First-principles data

r²SCAN predicts that tetragonal BaAgAuSn2 in I-4m2 has a resistivity times mean free path along worst axis of 18.3 ×10⁻¹⁶ Ω m².

r²SCAN predicts that GdCo2B2C in I4/mmm has a resistivity times mean free path along worst axis of 34.4 ×10⁻¹⁶ Ω m².

r²SCAN predicts that NaPdPu2S4 in Cmcm has a resistivity times mean free path along worst axis of 290 ×10⁻¹⁶ Ω m² and a spin polarisation of current of 92 %.

r²SCAN predicts that rhombohedral Co2NiPtAl4 in R-3m has a resistivity times mean free path along worst axis of 14.2 ×10⁻¹⁶ Ω m² and a spin polarisation of current of 60 %.

r²SCAN+rVV10 gives trigonal Sb2Br9 in P-3m1 a resistivity times mean free path along worst axis of 359 ×10⁻¹⁶ Ω m².

r²SCAN gives NbPd2Pt3 in P21/m a resistivity times mean free path along worst axis of 16.4 ×10⁻¹⁶ Ω m².

r²SCAN predicts that monoclinic LaScFe2Ge2C in Cm has a resistivity times mean free path along worst axis of 98.1 ×10⁻¹⁶ Ω m².

r²SCAN gives tetragonal Ti2Ge in I4/mmm a resistivity times mean free path along worst axis of 25.2 ×10⁻¹⁶ Ω m².

r²SCAN gives orthorhombic Sc4Ni2C5 in Pmm2 a resistivity times mean free path along worst axis of 175 ×10⁻¹⁶ Ω m².

r²SCAN gives LaCu2Ga3 in P6/mmm a resistivity times mean free path along worst axis of 16.6 ×10⁻¹⁶ Ω m².

r²SCAN predicts that monoclinic ZrPd8Cu2 in C2/m has a resistivity times mean free path along worst axis of 24.6 ×10⁻¹⁶ Ω m².

r²SCAN predicts that orthorhombic Y3Zn8Ga3 in Immm has a resistivity times mean free path along worst axis of 26.8 ×10⁻¹⁶ Ω m².